At the LDA level, TiIrCoAl (space group F-43m) shows a net moment of 0.21 μB per atom.
According to PBEsol, WCrSi2C4 (space group P3m1) (on the lattice of WMoSi2C4) has a net moment of 0.15 μB per atom.
According to HSE06, CrRh2Sn (space group I4/mmm) (uniaxial [110] strain of +2%) has a net moment of 0.00 μB per atom.
At the rVV10 level, Ru2CoNi2 (space group C2/m) shows a net moment of 0.52 μB per atom.